Simulation summary

With PBE+D3(BJ), we obtain for V3S4Se2 [P-3m1] (+1% uniaxial strain along [11-20]) a spin polarization near EF of 1.01 %, a largest atomic spin magnetic moment of 0.455 μB, an energy relative to the unstrained structure of 0.520 meV per atom and a uniaxial stress (tension positive) of 1.397 GPa.

With PBEsol, we obtain for Cs2CuF4 [I4/mmm] (on the lattice of Cs2AgF4) a spin polarization near EF of -99.40 % and a largest atomic spin magnetic moment of 0.690 μB.

Calculations on the V-Mn-Al compound VMn2Al [No. 131] with PBE (remark: doubtful: the average over energy may be far from the value at the Fermi level itself, and can even change the other way) yield a spin polarization near EF of -69.29 %.

With PBEsol, we obtain for the Fe-Co compound FeCo2 [No. 160] (biaxial ε∥ = +3%, (10-10) plane) (remark: doubtful) a spin polarization near EF of -45.46 % and an energy relative to the unstrained structure of 19.35 meV per atom.

With PBE, we obtain for lead iron tin oxide (PbFe2SnO6) [No. 123] (remark: doubtful) a spin polarization near EF of 9.42 %.

With PBE, we obtain for the Ru-Co-Ni compound RuCo2Ni [No. 123] (remark: doubtful) a spin polarization near EF of 4.85 % and a largest atomic spin magnetic moment of 1.452 μB.

Calculations on NiFe3Sb3As5 [No. 6] with AM05 yield a spin polarization near EF of 0.52 % and a largest atomic spin magnetic moment of 0.547 μB.

Calculations on hafnium chromium nitride (Hf2CrN3) [No. 164] ((0001) plane strained biaxially by +4.5%, remaining dimensions unchanged) with PBE (remark: doubtful) yield a spin polarization near EF of 13.64 %.

With PBE, we obtain for Pb2TiRuO6 [P4/mmm] (remark: doubtful) a spin polarization near EF of 14.59 % and a largest atomic spin magnetic moment of 0.281 μB.

With LDA, we obtain for the Fe-Co-Pd-Ni compound Fe2CoPd3Ni2 [No. 47] (biaxial ε∥ = -1.5%, (100) plane) a spin polarization near EF of -52.45 %, a largest atomic spin magnetic moment of 2.839 μB, an energy relative to the unstrained structure of 5.105 meV per atom and a mean biaxial stress (tension positive) of -4.529 GPa.

Calculations on tungsten vanadium nitride (WVN2) [No. 123] (at the lattice parameters of ZrVN2) with r2SCAN (remark: doubtful) yield a spin polarization near EF of 9.61 % and a largest atomic spin magnetic moment of 2.027 μB.

With PBE, we obtain for Fe3Li2TeO8 [No. 186] (biaxial ε∥ = +0.75%, (0001) plane) a spin polarization near EF of -37.54 %, a largest atomic spin magnetic moment of 3.800 μB, an energy relative to the unstrained structure of 0.392 meV per atom and a mean biaxial stress (tension positive) of 1.394 GPa.

Calculations on the Co-Cu-In compound Co2CuIn [No. 156] (at the lattice parameters of Co2CuAl) with PBEsol (remark: doubtful) yield a spin polarization near EF of -54.75 %.

With LDA, we obtain for Ge2V2Te5 [P-3m1] (on the lattice of Ge2Sb2Te5) a spin polarization near EF of 95.41 % and a largest atomic spin magnetic moment of 1.996 μB.

With PBEsol, we obtain for potassium copper vanadium nitride (KCuVN2) [No. 115] (biaxial ε∥ = -0.5%, (001) plane) (remark: doubtful) a spin polarization near EF of 24.46 % and a largest atomic spin magnetic moment of 0.738 μB.

With PBE, we obtain for L12 PtNi3 [Pm-3m] a spin polarization near EF of -70.59 %, a largest atomic spin magnetic moment of 0.729 μB, a ħω_p (directional average) of 6.428 eV and a ρ × λ (directional average) of 4.950 10⁻¹⁶ Ω m².